Simulation summary

With B3LYP-D4/C-PCM, we obtain for the first transition state in the aqueous cleavage of the Si-H bond of Si(OSiH3)3-H (a cluster model of silicon's native oxide) by acid hydrolysis with H3O⁺ (3 further explicit waters, etchant at 1 mol/L, associative path; at this point: Si-O forms) a Si–H distance to the leaving group of 1.462 Å, a magnitude of the unstable-mode frequency of 81 1/cm, a length of the forming Si–O bond of 2.280 Å and an angle between the forming bond and the leaving-group bond of 76 °.
With ωB97X-D3(BJ), we obtain for the vapor-phase abstraction reaction of SiH(CH3)3 with hydrogen atoms producing Si(CH3)3 and H2 a d(Si-H) for the reacting bond of reactant 1 of 1.49 Å, a Mayer bond order of the first reactant's reacting silicon–hydrogen bond of 0.94 and a Si Hirshfeld charge (first reactant) of 0.36 e.
With ωB97X-D3(BJ), we obtain for the product complex of the gas-phase silylation AlH(CH3)2 + Si2Cl6 → Al(SiCl3)(CH3)2 + SiHCl3 (singlet) a Si–H distance (bond formed in the reaction) of 1.46 Å and a Mayer bond order of the new Si–H bond made by the reaction of 0.93.
Calculations on gaseous SiHBrI⁻ (singlet, anion of: bromoiodosilyl radical) with ωB97X-D3(BJ) yield a Si–H interatomic distance of 1.522 Å, a Si–Br interatomic distance of 2.375 Å, a Si–I interatomic distance of 2.596 Å, a Br-Si-H bond angle of 93 °, a Br-Si-I bond angle of 99 ° and a H-Si-I bond angle of 91 °.
With B3LYP-D4/C-PCM, we obtain for the intermediate in the aqueous oxidation of the Si-H bond of Si(SiH3)(SnH3)(OH)-H (a cluster model of SiGeSn) by peracetic acid (3 further explicit waters, etchant at 1 mol/L, multistep oxidation; at this point: adduct) a Si–H distance to the leaving group of 1.483 Å.
Calculations on the transition state in the aqueous oxidation of the Si-H bond of Si(BH3⁻)(SiH3)(OH)-H (a cluster model of silicon with boron) by peracetic acid (3 further explicit waters, etchant at 1 mol/L, one-step oxidation; at this point: Si-O forms, H-O forms, Si-H breaks and O-O breaks) with B3LYP-D4/C-PCM yield a Si–H distance to the leaving group of 1.577 Å, a magnitude of the unstable-mode frequency of 727 1/cm, a length of the forming Si–O bond of 3.007 Å and an angle between the forming bond and the leaving-group bond of 17 °.
Calculations on the product complex of the gas-phase ligand exchange SiH3N(CH3)2 + Zn(C2H5)2 → SiH2(CH2CH3)(N(CH3)2) + ZnH(C2H5) (singlet) with ωB97X-D3(BJ) yield a length of the Si–H bond that is cleaved in the reaction of 3.30 Å, a MBO of the Si–H bond that breaks in the reaction of 0.00, a length of the Zn–C bond that is cleaved in the reaction of 3.78 Å, a MBO of the Zn–C bond that breaks in the reaction of 0.00, a Si–C distance (bond formed in the reaction) of 1.87 Å and a Mayer bond order of the new Si–C bond made by the reaction of 1.09.
With ωB97X-D3(BJ), we obtain for the transition state of the gas-phase insertion SiH(N(CH3)2)3 + SiH2 → CH3N(CH3)Si(N(CH3)2)(SiH3)N(CH3)CH3 (singlet path) a Si-H distance (breaking bond) of 1.68 Å, a Mayer bond order (MBO) of the Si–H bond being broken of 0.42, a forming Si-Si bond distance of 2.52 Å, a Mayer BO (Si-Si, forming) of 0.63, a length of the forming Si–H bond of 1.64 Å and a Mayer bond order of the developing silicon–hydrogen bond of 0.50.
With B3LYP-D4/C-PCM, we obtain for the second intermediate in the aqueous cleavage of the Si-H bond of Si(OSiH3)(SiH3)(OH)-H (a cluster model of silicon with oxygen) by OH⁻ (3 further explicit waters, etchant at 1 mol/L, associative path; at this point: with the bond broken and a new group on the center) a Si–H distance to the leaving group of 3.476 Å.
With ωB97X-D3(BJ), we obtain for the transition state of the gas-phase silylation SiH2Cl2 + SiH2Cl2 → SiHCl2SiHCl2 + H2 (singlet path) a Si-H distance (shorter breaking bond) of 1.64 Å, a Si-H Mayer bond order (shorter breaking bond) of 0.53, a Si-H distance (longer breaking bond) of 1.82 Å, a Si-H Mayer bond order (longer breaking bond) of 0.28, a forming Si-Si bond distance of 2.59 Å and a Mayer BO (Si-Si, forming) of 0.51.
With ωB97X-D3(BJ), we obtain for the transition state of the gas-phase ligand metathesis of SiH2I2 with Al(CH3)3 yielding SiHI2CH3 and AlH(CH3)2 (singlet path) a Si-H distance (breaking bond) of 1.57 Å, a Mayer bond order (MBO) of the Si–H bond being broken of 0.55, an Al-C distance (breaking bond) of 2.08 Å, a Mayer bond order (MBO) of the Al–C bond being broken of 0.61, a length of the forming Si–C bond of 2.22 Å and a Mayer bond order of the developing silicon–carbon bond of 0.59.
Calculations on the gas-phase addition MoO2(acac)2 + SiH4 → MoH(O)(SiH3O)(acac)2 (acac: acetylacetonate) with ωB97X-D3(BJ) yield an internuclear distance R(Si-H) of the ruptured bond in the reaction product of 4.30 Å, a Si–H Mayer bond order in the product (broken bond) of 0.00, a newly formed Mo–H bond distance in the product of 1.64 Å, a Mayer's bond order for the new molybdenum-hydrogen bond in the reaction product of 0.95, a newly formed Si–O bond distance in the product of 1.63 Å and a Mayer's bond order for the new silicon-oxygen bond in the reaction product of 1.12.
Calculations on the first transition state in the aqueous oxidation of the Si-H bond of Si(SiH3)2F-H (a cluster model of silicon) by peracetic acid (3 further explicit waters, etchant at 1 mol/L, multistep oxidation; at this point: Si-O forms and 2 H transfers) with B3LYP-D4/C-PCM yield a Si–H distance to the leaving group of 1.490 Å, a magnitude of the unstable-mode frequency of 506 1/cm, a length of the forming Si–O bond of 1.979 Å and an angle between the forming bond and the leaving-group bond of 78 °.
Calculations on the transition state of the gas-phase ligand metathesis of SiH2Cl2 with SiH3N(CH3)2 yielding SiHCl2N(CH3)2 and SiH4 (singlet path) with ωB97X-D3(BJ) yield a length of the forming Si–H bond of 1.65 Å and a Mayer bond order of the developing silicon–hydrogen bond of 0.54.
Calculations on the gas-phase pre-insertion complex of SiH2I2 and SiH2 leading to SiH3SiHI2 (singlet) with ωB97X-D3(BJ) yield a length of the Si–H bond that is cleaved in the reaction of 1.47 Å, a MBO of the Si–H bond that breaks in the reaction of 0.94, a Si–Si distance (bond formed in the reaction) of 3.02 Å, a Si–Si Mayer bond order (bond formed in the reaction) of 0.24, a Si–H distance (bond formed in the reaction) of 3.12 Å and a Mayer bond order of the new Si–H bond made by the reaction of 0.00.
Calculations on gaseous SiH2⁺ (doublet, cation of: silylene) with ωB97X-D3(BJ) yield a distance between the central Si atom and a coordinating H atom of 1.486 Å and a hydrogen–silicon–hydrogen angle of 120 °.
Calculations on the second transition state in the aqueous cleavage of the Si-H bond of Si(GeH3)2F-H (a cluster model of SiGe) by F⁻ (3 further explicit waters, etchant at 1 mol/L, associative path; at this point: Si-H breaks and H transfer) with B3LYP-D4/C-PCM yield a Si–H distance to the leaving group of 2.094 Å and a magnitude of the unstable-mode frequency of 448 1/cm.
Calculations on gaseous SiH(NCO)⁻ (doublet, anion of: hydrido(isocyanato)silicon) with ωB97X-D3(BJ) yield a Si–H interatomic distance of 1.540 Å, a Si–N interatomic distance of 1.838 Å and a H-Si-N bond angle of 94 °.
With B3LYP-D4/C-PCM, we obtain for the intermediate in the aqueous oxidation of the Si-H bond of SiH(SiH3)2-H (a cluster model of silicon) by H2O2 (3 further explicit waters, etchant at 1 mol/L, multistep oxidation; at this point: adduct) a Si–H distance to the leaving group of 1.497 Å, a new-bond length d(Si–O) of 2.029 Å and an angle θ between the newly formed bond and the bond to the leaving group (LG) of 80 °.
With ωB97X-D3(BJ), we obtain for the insertion channel of the gas-phase SiH2 + SiHCl3 reaction leading to SiH3SiCl3 an internuclear distance R(Si-H) of the ruptured bond in the reaction product of 3.12 Å, a Si–H Mayer bond order in the product (broken bond) of 0.00, a Si-Si distance (new bond in the product) of 2.31 Å, a Si-Si Mayer bond order (new bond in the product) of 0.94, a newly formed Si–H bond distance in the product of 1.48 Å and a Mayer's bond order for the new silicon-hydrogen bond in the reaction product of 0.95.
With B3LYP-D4/C-PCM, we obtain for the second transition state in the aqueous cleavage of the Si-H bond of Si(OSiH3)3-H (a cluster model of silicon's native oxide) by NH2O⁻ (3 further explicit waters, etchant at 1 mol/L, associative path; at this point: Si-O forms and H transfer) a Si–H distance to the leaving group of 1.508 Å, a magnitude of the unstable-mode frequency of 893 1/cm, a length of the forming Si–O bond of 1.941 Å and an angle between the forming bond and the leaving-group bond of 86 °.
Calculations on the second intermediate in the aqueous cleavage of the Si-H bond of SiH(GeH3)2-H (a cluster model of SiGe) by OH⁻ (3 further explicit waters, etchant at 1 mol/L, associative path; at this point: with the bond broken and a new group on the center) with B3LYP-D4/C-PCM yield a Si–H distance to the leaving group of 3.480 Å, a new-bond length d(Si–O) of 1.649 Å and an angle θ between the newly formed bond and the bond to the leaving group (LG) of 36 °.
With B3LYP-D4/C-PCM, we obtain for the first intermediate in the aqueous cleavage of the Si-H bond of SiH3-H by OH⁻ (3 further explicit waters, etchant at 1 mol/L, associative path; at this point: adduct) a Si–H distance to the leaving group of 1.573 Å, a new-bond length d(Si–O) of 1.932 Å and an angle θ between the newly formed bond and the bond to the leaving group (LG) of 177 °.
Calculations on the third transition state in the aqueous cleavage of the Si-H bond of Si(BH3⁻)(SiH3)(OH)-H (a cluster model of silicon with boron) by OH⁻ (3 further explicit waters, etchant at 1 mol/L, associative path; at this point: H transfer) with B3LYP-D4/C-PCM (remark: continuum solvation is poor at so high a charge) yield a Si–H distance to the leaving group of 3.355 Å and a magnitude of the unstable-mode frequency of 1301 1/cm.